DFT results

cassiterite (stannic oxide), interstitial iron, charge +3, 5 unpaired electrons, no free-carrier scattering, 1e20 defects/cm³ by HSE06 (partly with r²SCAN force constants) + T-matrix and Boltzmann transport (remark: the same calculation in r2SCAN missed its lab check on dopants that give free carriers; the defect's scattering is probably a little low; leaves out scattering by the defect's spin or reorientation) → mean phonon scattering rate at 1.5 THz due solely to defect-induced IFC changes 5.6 ns⁻¹, mean phonon scattering rate at 2 THz due solely to defect-induced IFC changes 24 ns⁻¹, mean phonon scattering rate at 3 THz due solely to defect-induced IFC changes 150 ns⁻¹, mean phonon scattering rate at 4 THz due solely to defect-induced IFC changes 140 ns⁻¹, mean phonon scattering rate at 6 THz due solely to defect-induced IFC changes 140 ns⁻¹, mean phonon scattering rate at 8 THz due solely to defect-induced IFC changes 160 ns⁻¹